Simulation summary

trigonal Ta6CN2 (P-31m)
functional: HSE06 hybrid DFT
density of electronic states g(E) within roughly 0.2 eV on either side of the Fermi level: 0.259 states/eV per atom
modulus of rigidity (Hill average): 147.8 GPa
VRH Young's modulus: 381.5 GPa
elastic stiffness coefficient c11: 485.2 GPa
elastic stiffness coefficient c12: 210.8 GPa
elastic stiffness coefficient c13: 204.0 GPa